Computed values

We ran HSEsol on the point defect $\mathrm{V_{Mg}}^{0}$ in D019 Mg$_3$Y (24-atom supercell) and found that its DOS near E$_F$ (about ±0.4 eV) is 0.653 states/eV per atom. We ran HISS on the point defect $\mathrm{V_{S}}^{0}$ (site 5 of 5) in MgZn$_5$S$_5$Se [No. 6] (24-atom supercell) and found that its calculated largest energy gap near the Fermi level is 2.570 eV and its calculated HOMO-LUMO energy gap ΔE$_{HL}$ is 2.570 eV. We ran rigid-ion Morse (force field) on Ge$_2$TiSiO$_8$ [No. 47] and found that its bulk elastic modulus is 275 GPa. When the (11-20) surface of WMo3Ru4 [P-6m2] (5.5 Å film) is calculated with r2SCAN+SOC (remark: doubtful: it includes the strain energy of another functional's geometry), the surface energy σ is 2.8 J m-2. When the point defect $\mathrm{La_{i}}^{0}$ in La$_2$MnPt$_4$Si$_3$ [No. 115] (30-atom supercell, referenced to the pure elements) is calculated with GGA-PBEsol (remark: not the ground state), the formation energy is 3.9 eV. We ran r²SCAN on K$_2$NaI$_3$ [No. 71] and found that its E$_{form}$ is -1.7 eV/atom. When a neutral Te vacancy (next to 1 Cd and 3 Mg) in MgCd3STe3 [R3m] (32-atom cell, from the pure elements) is calculated with HSE (remark: doubtful: it includes the strain energy of another functional's geometry), the formation energy is 3.5 eV. When the point defect $\mathrm{Al_{Sn}}$ (site 1 of 3) in LaPtSn$_2$ [No. 11] (substituted fraction x = 1/16) is calculated with PET-OMat-S (machine-learned potential), the energy of substitution is -0.3 eV.